DFT results

With r²SCAN+D3(BJ), we obtain for an isolated sheet of trigonal ClSbSe (P3m1) (2-layer-thick film) a cleavage energy Ecl of 0.30 J/m^2. With HISS, we obtain for orthorhombic thallium gallium oxide TlGaO2 (Ima2) a theoretical band-gap energy of 3.70 eV. Calculations on an isolated sheet of monoclinic mercury iridium chloride HgIrCl6 (C2) (thickness 1 layer) with vdW-DF-cx yield a magnetic moment per atom of 0.12 μ_B/atom. Calculations on the (010) surface plane of orthorhombic magnesium vanadium oxide MgVO3 (Cmcm) (t_film = 10.1 Å) with DFT-PBEsol yield a conduction band minimum below the vacuum level of 3.67 eV. With rev-vdW-DF2, we obtain for orthorhombic TiRh2 intermetallic (Cmmm) (remark: doubtful: it includes the strain energy of another functional's geometry) an enthalpy of formation of -0.72 eV/atom. With DFT-r2SCAN, we obtain for the (110) surface of SnSiGe2 (Imm2) (11.8 Å film, hydrogen-capped) an ionization potential of 4.61 eV. Calculations on substitutional Pb on the Ru site in hexagonal ruthenium boride RuB (P-6m2) (1/18 substitution) with optB86b-vdW yield an average DOS within approximately ±0.4 eV of the Fermi level of 0.339 states/eV per atom. Calculations on Hg substituting for Ga (site 1 of 3) in monoclinic GaTe (C2/m) (16.7% Hg) with r²SCAN+D3(BJ) yield a unit-cell parameter a of 17.57 Å, a unit-cell parameter b of 4.098 Å, a c lattice constant of 10.64 Å, an average distance from the dopant site to its 4 nearest neighbors of 2.801 Å and a volumetric strain based on volume per atom of 0.832 %. Calculations on a sheet of WMoSSe3 (Pmc21) (2 layers) with HSE06+D3 yield a ⟨dNN⟩ of 2.447 Å, a vertical distance between the top and bottom atoms of 9.903 Å and an average interlayer spacing of 6.536 Å. With PET-OMAD-S (machine-learned potential), we obtain for the neutral B interstitial in hexagonal tungsten molybdenum carbide WMo2C3 (P-62m) (36-atom simulation cell, with respect to the elemental phases) an E_f of 1.10 eV. With DFT-r2SCAN, we obtain for the (100) surface of Y2Pt2In (P4/mbm) (11.5 Å film) a ⟨dNN⟩ of 2.863 Å, a vertical distance between the film's topmost and bottommost nuclei of 10.14 Å and a separation of the closest pair of atoms of 2.802 Å. With DFT (LDA), we obtain for substitutional In on the Ge site (site 5 of 8) in monoclinic Ge8Si3Sn3 (Cm) (1/16 substitution) (remark: doubtful: it includes the strain energy of another functional's geometry) a ΔE_sub of 0.37 eV. With DFT-HSE06, we obtain for substitutional Pb on the Si site (site 2 of 2) in tetragonal calcium zirconium manganese silicide CaZrMn4Si4 (P4/mmm) (1/16 substitution) an average DOS within approximately ±0.4 eV of the Fermi level of 0.286 states/eV per atom, a M_tot per cell of 61.42 μ_B and a largest on-site spin moment of 4.059 μ_B. With DFT-HSE06, we obtain for the (010) surface plane of monoclinic AsSbSnZn (Cc) (t_film = 4.3 Å) a ⟨dNN⟩ of 2.533 Å, a vertical distance between the film's topmost and bottommost nuclei of 2.713 Å and a separation of the closest pair of atoms of 2.432 Å. Calculations on tetragonal Hf3NbCo2 intermetallic (P4/mmm) with DFT-HSE06 yield a theoretical band-gap energy of 0.00 eV. With DFT-HSE06, we obtain for substitutional As on the Ge site in tetragonal ordered RuGe0.25Si0.75 (P4/mmm) (1/4 substitution) an average DOS within approximately ±0.4 eV of the Fermi level of 0.126 states/eV per atom. With DFT-r2SCAN, we obtain for TiNi2 (P63/mmc) an average DOS within approximately ±0.4 eV of the Fermi level of 1.282 states/eV per atom. With DFT-PBEsol, we obtain for triclinic silver palladium tin fluoride Ag2PdSnF8 (P-1) (remark: doubtful) an electron band mass of 3.17 m₀. With r²SCAN+SOC, we obtain for Sc2Nb3C4 (C2/m) an average DOS within approximately ±0.4 eV of the Fermi level of 0.324 states/eV per atom. With MS-B86bl, we obtain for tetragonal Ti2NbPd9 intermetallic (P4/mmm) an average DOS within approximately ±0.4 eV of the Fermi level of 1.059 states/eV per atom. With DFT-HSE06, we obtain for substitutional Ge on the Sb site (site 4 of 7) in monoclinic indium gallium aluminum antimonide InGa5AlSb7 (Cm) (1/21 substitution) (remark: doubtful: it includes the strain energy of another functional's geometry) a ΔE_sub of 0.90 eV. With DFT-r2SCAN, we obtain for the (110) surface plane of orthorhombic magnesium cobalt arsenide MgCoAs (Pnma) (t_film = 6.7 Å) (remark: doubtful) an average DOS within approximately ±0.2 eV of the Fermi level of 0.290 states/eV per atom, a spin polarization near the Fermi level of 50.24 % and a largest on-site spin moment of 1.612 μ_B. With r²SCAN-L, we obtain for V6Cr3MoAl2 (I4mm) (remark: doubtful: it includes the strain energy of another functional's geometry) a mixing energy relative to V3Cr2Al and V3Mo2Al in the P4/mmm structure of 16.17 meV/atom. Calculations on a neutral Lu vacancy in LuF3 (Pm-3m) (32-atom cell, Lu-rich) with N12 (remark: doubtful: it includes the strain energy of another functional's geometry) yield an E_f of 20.19 eV. With BLYP, we obtain for a neutral S vacancy defect (next to 3 Mg and 3 Sr) in trigonal strontium magnesium sulfide Sr2MgS3 (P-3m1) (24-atom simulation cell, with respect to the elemental phases) (remark: doubtful: it includes the strain energy of another functional's geometry) an E_f of 4.56 eV. With DFT-HSE06, we obtain for substitutional Rb on the Ba site in rhombohedral BaBiO6SbSr (R3) (1/4 substitution) (remark: doubtful: it includes the strain energy of another functional's geometry) a ΔE_sub of 4.27 eV. With HLE17, we obtain for a neutral Zr vacancy defect (next to 8 Rh) in tetragonal Zr3RuRh2 intermetallic (P4/mmm) (periodic cell with 24 atoms) an average DOS within approximately ±0.4 eV of the Fermi level of 0.791 states/eV per atom. Calculations on substitutional Cd on the Mn site in monoclinic lithium manganese bromide Li2MnBr5 (Cm) (1/4 substitution) with DFT-HSE06 yield a theoretical widest band gap in the vicinity of the Fermi level of 1.267 eV, a theoretical energy of the lowest unoccupied state relative to the highest occupied state of 0.751 eV, a M_tot per cell of 3 μ_B and a largest on-site spin moment of 4.028 μ_B. With DFT-PBEsol, we obtain for BaZn2InSn (P4/nmm) an enthalpy of formation of -0.42 eV/atom. Calculations on monoclinic S3SbY (P21/m) with DFT-PBEsol yield a bulk modulus K of 64 GPa. Calculations on the (100) surface plane of tetragonal hafnium copper germanide HfCuGe2 (P4/nmm) (t_film = 9.4 Å) with vdW-DF3-opt1 yield a work function φ of 4.63 eV. With PET-MAD-S 1.6 (machine-learned potential), we obtain for a neutral Te vacancy defect in rhombohedral Cl3RhTe6 (R-3c) (40-atom simulation cell, with respect to the elemental phases) (remark: doubtful: it includes the strain energy of another functional's geometry) an E_f of 1.35 eV.